Calculated properties

## Pd3Al [P4/mbm], Au substituting for Pd (site 1 of 3), 1 in 24
HSE06 results
remark: doubtful: it includes the strain energy of another functional's geometry
energy of substitution: 0.2 eV

## Ca2SnO4 [Pbam], Bi substituting for Ca, 1 in 8
vdW-DF results
remark: doubtful: it includes the strain energy of another functional's geometry
energy of substitution: 6.3 eV

## Ir [I4/mmm], Nb substituting for Ir, 1 in 36
PBEsol results
energy of substitution: -2.0 eV

## Ag2Al3Sr [P6/mmm], Cu_Ag center, 1 in every 12 substituted
OFR2 results
remark: doubtful: it includes the strain energy of another functional's geometry
energy of substitution: 0.0 eV

## tetragonal zinc orthotitanate, P_O center (next to 1 Ti and 3 Zn), 1 in every 16 substituted
MACE-MPA-0 (machine-learned potential) results
energy of substitution: 5.2 eV

## Ge4HfNi6 [P-6m2], Au_Ni center (11-fold site), 1 in every 18 substituted
MACE-MPA-0 (machine-learned potential) results
energy of substitution: 1.2 eV

## Hf5Ti2C7 [C2/m], Si substituting for C (site 2 of 4), 1 in 21
PET-OMat-S (machine-learned potential) results
energy of substitution: 3.1 eV

## ordered Hg0.6Zn0.4Te [Cm], Cu_Zn center, 1 in every 6 substituted
HSE06 results
energy of substitution: 1.3 eV

## orthorhombic ruthenium diboride, Ge_Ru center, 1 in every 8 substituted
rev-vdW-DF2 results
remark: doubtful: it includes the strain energy of another functional's geometry
energy of substitution: 4.7 eV

## I [C2], Se substituting for I (site 3 of 4), 1 in 24
HSE06+D3(BJ) results
remark: doubtful: it includes the strain energy of another functional's geometry
energy of substitution: 1.1 eV

## Al4RhRu3 [P4/mmm], Sn_Al center (next to 4 Rh and 4 Ru), 1 in every 16 substituted
rVV10 results
energy of substitution: 1.6 eV

## CaCo2GeSi [I4mm], Zn_Si center, 1 in every 5 substituted
PBEsol results
energy of substitution: 1.8 eV